Simulation summary

Within GGA-PBEsol, LiMgPt₂Sb₂ (P4̄m2, tetragonal) is found to have a net magnetic moment μ of 0.00 μB per atom.
Within r²SCAN, NaCu₂Si₂ (I4/mmm, tetragonal) is found to have a formation enthalpy of -0.04 eV/atom.
cubic Rb₂AgSbCl₆ was studied in r2SCAN+rVV10, where its conduction-band effective mass equals 0.37 m_e.
WOBr₄ (I4, tetragonal) was studied in HSE, where its computed bandgap energy equals 1.81 eV.
Within r²SCAN, RhTh₂N₂ (I4/mmm, tetragonal) is found to have an electron-phonon resistivity at 300 K along the direction of highest conductivity of 10.41 μΩ·cm, a ρ_max/ρ_min over crystal directions of 7.92, a ρ_ph(77 K) from Ziman's formula with r2SCAN of 1.88 μΩ·cm, a temperature coefficient of the phonon-limited resistivity at 300 K in r2SCAN of 0.40 % per K, a r2SCAN Drude scattering time τ at 300 K of 17.9 fs and a plasma energy ħω_p (r2SCAN) of 4.31 eV.
Within PBEsol, harmonic, half-Heusler TiPtGe (element: Ge) is found to have a Ge RMS thermal displacement per Cartesian direction at 298 K from PBEsol of 0.069 Å.
Within r²SCAN, CaPd₃P (P4/nmm, tetragonal) is found to have a formation enthalpy of -0.85 eV/atom.
PtAuZn₂ (P4/mmm, tetragonal) was studied in r²SCAN, where its ħω_p (minimum over directions) equals 6.32 eV, its largest plasma energy ħω_p along any direction equals 8.24 eV, its rms electron velocity at the Fermi level equals 10.64 10⁵ m/s, its ρλ product equals 11.6 10⁻¹⁶ Ω m², its ρ × λ (best axis) equals 10.2 10⁻¹⁶ Ω m² and its highest ρλ among the transport axes equals 12.4 10⁻¹⁶ Ω m².